When CdMgS2 (space group P-4m2) is calculated with r2SCAN, the mean on-site force constant Φ_ii of Mg is 109 N/m, the mean on-site force constant Φ_ii of Cd is 97 N/m and the mean on-site force constant Φ_ii of S is 126 N/m.

When negative charge carriers (e⁻) in As2Ca2Mg2O (space group I4/mmm) is calculated with r²SCAN+SOC, the thermopower S with 1e+18 carriers/cm³ at 900 K is -507 μV K⁻¹, the thermopower S with 1e+19 carriers/cm³ at 900 K is -312 μV K⁻¹ and the thermopower S with 1e+20 carriers/cm³ at 900 K is -137 μV K⁻¹.